| Crystal | Space group | Case | Method | Remark | Result |
|---|---|---|---|---|---|
| the gas-phase dissociation Ru(EtCp)(dmpd) → Ru(dmpd) + EtCp | - | dmpd: 2,4-dimethylpentadienyl | B2GP-PLYP-D3(BJ)//ωB97X-D3(BJ) | not checked against measurements | bond dissociation energy at 0 K 5.80 eV |
| amorphous oxide with a metal composition of In:Ga:Zn = 3:1:2 | - | O atom (bonded to 1 In, 1 Ga and 1 Zn at 1.87 to 2.09 Å), defect-free quenched configuration #5 | r2SCAN with semicore states | such values missed their lab check; a learned potential made the glass | quadrupole coupling C_Q of ¹⁷O 3.80 MHz |
| low quartz (SiO2) | - | Zr_Si center, charge -1, spin 1/2, about C2 symmetry, nucleus: O with 1 Si at 1.58 Å and 1 Zr at 2.00 Å, 2.0 Å from the atom with the most spin, mean of 2 alike | hybrid DFT (HSE06) | a lower, rearranged state exists | principal ¹⁷O hyperfine value (smallest in size) 1.70 MHz; principal ¹⁷O hyperfine value (middle in size) 2.75 MHz; principal ¹⁷O hyperfine value (largest in size) -10.2 MHz; core-polarization part of the isotropic ¹⁷O hyperfine coupling 2.46 MHz |
| amorphous oxide with a metal composition of In:Ga:Zn = 4:2:3 | - | In atom (bonded to 4 O and 2 H; to 5 O without the defect; 1.89 Å from the defect) at an O vacancy holding two H (charge 0; as two H on metals; the missing O was bonded to 3 In; nearest metals In at 1.9 Å, In at 2.2 Å, In at 2.3 Å, Zn at 2.9 Å and Zn at 3.2 Å) | DFT (r2SCAN) | such values missed their lab check, which had only other elements; a learned potential made the glass | quadrupole coupling C_Q of ¹¹⁵In -264 MHz; field-gradient asymmetry η 0.57 |
| reaction Pt(MeCp)(CH3)3* → Pt(CH3)3* + (MeCp)* on Si-terminated PtSi(011) (axes b < a < c) | - | - | RPBE//rev-vdW-DF2 | further bonds break past the saddle | activation barrier from the adsorbed reactant 0.99 eV; energy of the transition state relative to the gas-phase reactant 1.05 eV |
| SiH3(NEt2) adsorbed on bare TiN(100) | - | coverage 0.86 per nm², intact | r2SCAN+rVV10 | - | net Bader charge on the adsorbate 0.09 e; work function change on adsorption -0.13 eV |
| polar orthorhombic Hf0.5Zr0.5O2 (space group 29) with cation-site Sc at 6.25% and compensating O vacancies on 1.56% of the O sublattice | - | polar-phase (001) in-plane lattice, ε_∥ = 0%, this phase in its lowest-energy epitaxial orientation, single quasirandom Hf15Zr15Sc2O63 supercell | HSE06 on r2SCAN+rVV10 geometries | not checked against measurements | highest filled level relative to the polar Pca21 film's (aligned at the anions) 0.00 eV; lowest empty level relative to the polar Pca21 film's (aligned at the anions) 0.00 eV |
| epsilon-Au3In | - | at the r2SCAN equilibrium geometry, lattice constants ordered a < c < b | LAK | - | ballistic conductance per area (across the (111) plane) 0.807 ×10¹⁵ S/m² |
| one Na atom on free-standing graphene with a divacancy whose 4 rim atoms are replaced by N and O in turn | - | - | HSE06+rVV10 on r2SCAN+rVV10 geometries | not checked against measurements; leaving the opening costs more | barrier to pass through the sheet from where it lands 1.04 eV |
| β-Si3N4 | - | Se_N center, most stable geometry for each charge state | hybrid DFT (HSE06) | not checked against measurements | relaxation volume (charge +1, Fermi level at the valence band top) 11.4 Å³; relaxation volume (charge +1, Fermi level at the conduction band bottom) 13.6 Å³; slope of the formation energy with tensile biaxial strain in the (001) plane (charge +1, Fermi level at the valence band top) -269 meV/%; slope of the formation energy with tensile strain under uniaxial stress along [100] (charge +1, Fermi level at the valence band top, minimum over orientations) -195 meV/%; slope of the formation energy with tensile strain under uniaxial stress along [100] (charge +1, Fermi level at the valence band top, maximum over orientations) 6 meV/% |
| Ru(10-15): C2H2* → 2 CH* | - | - | optB88-vdW//rev-vdW-DF2 | not checked against measurements | reaction energy (each species adsorbed separately) -0.31 eV |
| Fe | Im-3m | migration of the carbon interstitial, ferromagnetic state | RPBE | this method missed its lab check on diffusivities | migration barrier for diffusion in three dimensions (without zero-point energy) 0.90 eV; migration barrier for diffusion in three dimensions (with zero-point energy) 0.87 eV |
| formation of the W(OH)⁺/F⁻ ion pair in electron collisions with free WF(OH) molecules | - | - | ωB97M-V//ωB97X-D3(BJ) | not checked against measurements; a ground state's spin is unsure | thermochemical threshold energy at 0 K 10.56 eV |
| the aqueous equilibrium [SnCl4(H2O)2] + Cl⁻ ⇌ [SnCl5(H2O)]⁻ + H2O | - | - | DLPNO-CCSD(T)/CBS//B3LYP-D4 plus ωB97M-V/SMD solvation with no outer waters | the same calculation in ωB97M-V/SMD missed its lab check; the method's mean absolute error on like measurements is 9.5 log units | log10 of the binding constant at 25 °C 11.3 |
| reduced-density amorphous InGaZnO4 (ρ = 5.24 g cm⁻³) | - | Ga atom (neighbours O at 1.81, 1.82 and 1.85 Å; nearest metal Ga at 3.12 Å; 1.74 Å from the defect) with the most spin in its sphere at an O vacancy (charge +1; the missing O was bonded to 2 Ga and 2 Zn; nearest metals Ga at 1.7 Å, Ga at 1.9 Å, Zn at 2.5 Å, Zn at 3.3 Å and Zn at 3.7 Å) | DFT (r2SCAN) | not checked against measurements; a learned potential made the glass; this method's Ga and In couplings were 30 to 70% too small in two measured radicals; the isotropic part lacks core polarization; this form is never the stable one in HSE06 | isotropic ⁶⁹Ga hyperfine coupling 1016 MHz; principal ⁶⁹Ga hyperfine value (smallest in size) 960 MHz; principal ⁶⁹Ga hyperfine value (middle in size) 964 MHz; principal ⁶⁹Ga hyperfine value (largest in size) 1125 MHz |
| unsupported 5-cation-layer (111) slab cleaved from ferroelectric o-ZrO2 (Pca21) | - | polar c axis, coverage of 1 NH3 per 46 Å² on each face | LDA on r2SCAN+rVV10 geometries | not checked against measurements; includes the effect of the field from its faces' net charge | excess energy per surface area (mean of both faces, relative to the crystal and free NH3 at 0 K) 0.944 J/m²; energy relative to the bulk monoclinic (P21/c) phase and free NH3 at 0 K 309.8 meV per cation; energy change from the bare film (per NH3 taken up, negative if favorable) -1.684 eV |
| amorphous Ga-Zn oxide (Ga:Zn = 1:1) | - | Ga atom (bonded to 4 O at 1.83 to 1.88 Å), defect-free, quenched sample 2 | DFT (r2SCAN) | such values missed their lab check; a learned potential made the glass | quadrupole coupling C_Q of ⁷¹Ga 13.6 MHz; field-gradient asymmetry η 0.12 |
| bilayer SnSe2 (antiparallel, AbC AcB stacking) | - | stacking listed bottom to top, anions in uppercase, symmetric dual-gate doping, electronic temperature 300 K, fixed atomic positions | DFT (LDA) | not checked against measurements | share of the carriers on layer 1 from the bottom with 0.3×10¹³ electrons per cm² 0.33; share of the carriers on layer 2 from the bottom with 0.3×10¹³ electrons per cm² 0.67; share of the carriers on layer 1 from the bottom with 1×10¹³ electrons per cm² 0.34; share of the carriers on layer 2 from the bottom with 1×10¹³ electrons per cm² 0.66; share of the carriers on layer 1 from the bottom with 3×10¹³ electrons per cm² 0.36; share of the carriers on layer 2 from the bottom with 3×10¹³ electrons per cm² 0.64 |
| ligand-exchange reaction Pt(acac)2(g) + AlH3(g) → PtH(acac)(g) + AlH2(acac)(g) | - | acac: acetylacetonate | PW6B95-D3(BJ)//ωB97X-D3(BJ) | not checked against measurements | reaction enthalpy at 298 K -99.4 kJ/mol |
| gas-phase protolysis Pt(MeCp)(CH3)3 + HCl → Pt(CH3)3Cl + MeCpH | - | MeCpH: 1-methylcyclopentadiene | ωB97M-V//ωB97X-D3(BJ) | - | Eckart tunneling factor at the highest transition state (100 °C) 1; Eckart tunneling factor at the highest transition state (200 °C) 1; Eckart tunneling factor at the highest transition state (300 °C) 1; Eckart tunneling factor at the highest transition state (400 °C) 1 |
| amorphous Ga-Zn oxide (Ga:Zn = 1:2) | - | Ga atom (bonded to 4 O; 3.78 Å from the defect) at an O vacancy holding two H (charge +2; as one H on metal and a hydroxyl; the missing O was bonded to 2 Ga and 1 Zn; nearest metals Ga at 1.8 Å, Ga at 1.9 Å, Zn at 2.3 Å, Zn at 2.7 Å and Zn at 3.6 Å) | HSE06 on r2SCAN geometries | such values missed their lab check; a learned potential made the glass; the sign means little, as η is near 1 | quadrupole coupling C_Q of ⁷¹Ga 14.4 MHz |
| gas-phase reaction HfCp2Cl2 + SiH(OSiH3)3 → HfHCp2Cl + SiCl(OSiH3)3 | - | second reactant: a molecular model of a hydride; surface modeled: silica | transition-state theory with Eckart tunneling on r2SCAN-D4//ωB97X-D3(BJ) | not checked against measurements; part of the path wasn't followed, so the barrier may be higher | log10 of the rate constant in cm³ molecule⁻¹ s⁻¹ (100 °C, high-pressure limit) -29.3; log10 of the rate constant in cm³ molecule⁻¹ s⁻¹ (200 °C, high-pressure limit) -26.6; log10 of the rate constant in cm³ molecule⁻¹ s⁻¹ (300 °C, high-pressure limit) -24.8; log10 of the rate constant in cm³ molecule⁻¹ s⁻¹ (400 °C, high-pressure limit) -23.6 |
| SiICH3* → CH3* + SiI* on Si-terminated C54-TiSi2(111) | - | - | harmonic transition-state theory on optB88-vdW//rev-vdW-DF2 | the same calculation in rev-vdW-DF2 missed its lab check on barriers | log10 of the forward rate constant in s⁻¹ (200 °C) -0.6; log10 of the forward rate constant in s⁻¹ (300 °C) 1.8; log10 of the forward rate constant in s⁻¹ (400 °C) 3.6; log10 of the backward rate constant in s⁻¹ (300 °C, per site at unit coverages) 6.2 |
| HfZrO4 | Pc | Si on Hf's site next to interstitial H, polar orthorhombic phase, Hf and Zr in alternate (001) planes, charge +1, atom: Si with 6 O at 1.77 to 1.88 Å, part of the defect | HSE06 ΔSCF on r2SCAN geometries | such values missed their lab check; the frozen core may make Si's shifts 10 to 20% too large | core-level Si 2p binding-energy shift (relative to Si on Hf's site at charge 0) 0.16 eV |